The (010) facet of ordered Na₀.₅Li₀.₅S in C2/m, No. 12 (film thickness 9.2 Å) was studied in DFT (PBEsol), where its electron affinity equals 3.62 eV. Zn₄Cd₃MgO₈ in R3̄m, No. 166 was studied in SevenNet-l3i5 (machine-learned potential), where its elastic modulus C11 equals 129.0 GPa, its elastic modulus C12 equals 203.4 GPa, its elastic modulus C13 equals 107.5 GPa, its elastic modulus C33 equals 232.5 GPa, its elastic modulus C44 equals 42.46 GPa and its highest zone-center phonon frequency of the computed cell equals 476.3 cm^-1. Within DFT (PBEsol), the neutral Zr vacancy in AlB2-type zirconium diboride (B-rich limit, 24-atom supercell) (remark: doubtful: it includes the strain energy of another functional's geometry) is found to have an energy of formation of 3.12 eV. Within MS2, the (010) surface of HfTiGe2 in Amm2 (7.6 Å film) is found to have an average DOS within approximately ±0.2 eV of the Fermi level of 0.719 states/eV per atom. Within r2SCAN meta-GGA, the (010) facet of m-lithium metazirconate (film thickness 4.5 Å) is found to have an electron affinity of 2.73 eV. A 2D sheet of SnTe (tin monotelluride) in R3̄m, No. 166 (2-layer-thick film) was studied in DFT (PBEsol), where its electron affinity equals 4.14 eV. When SnTe (Fm-3m) is measured, the electron affinity is 4.2 eV (8e+20 carriers per cm³, from Al-Al2O3-SnTe junction, tunnelling). Within DFT (PBEsol), ordered Mg₀.₂₅Zn₀.₇₅O in Pm3̄m, No. 221 is found to have a highest zone-center phonon frequency of the computed cell of 474.6 cm^-1 and an energy of mixing ΔE_mix (reference states: ZnO and MgO, both in space group Fm3̄m) of -6.228 meV per atom. Within r2SCAN meta-GGA, substitutional In on the Mg site in ZnCd₂MgO₄ in Pm, No. 6 (1 out of 4) is found to have a calculated largest gap near E_F of 0.672 eV and a calculated electronic gap between occupied and empty levels of 0.000 eV. Within GW (G0W0 from PBE), Zn₂MgCdO₄ in Amm2, No. 38 is found to have a calculated band-gap energy of 1.67 eV. Within r2SCAN meta-GGA, the (010) facet of V₂O₅ (vanadia) in Pmmn, No. 59 (film thickness 17.4 Å) is found to have an electron affinity of 5.73 eV. In experiments on V2O5 (Pmmn), the electron affinity is 6.46 eV. In (indium) in Im3̄m, No. 229 was studied in r2SCAN meta-GGA (remark: doubtful), where its average DOS within approximately ±0.4 eV of the Fermi level equals 0.550 states/eV per atom. Within DFT (PBE), CsCl-type PdAl is found to have a volume of 14.5 Å3/atom. Within DFT (PBEsol), the (010) facet of GeSiN₂O in Cc, No. 9 (film thickness 11.3 Å) is found to have an electron affinity of 4.17 eV. Substitutional Ge on the P site (site 3 of 3) in Nb₃TaAsP₃ in Cm, No. 8 (1 out of 9) was studied in r2SCAN meta-GGA, where its average DOS within approximately ±0.4 eV of the Fermi level equals 0.269 states/eV per atom. Within DFT (PBE), the (110) facet of InMnNi₂ in Fm3̄m, No. 225 (film thickness 8.6 Å) is found to have a net magnetic moment μ of 1.12 μB per atom. Substitutional Hf on the Zr site in a sheet of ZrTiNTe₂ (1 out of 7) was studied in r2SCAN+D3(BJ) (remark: doubtful: it includes the strain energy of another functional's geometry), where its energy of substitution equals 0.21 eV.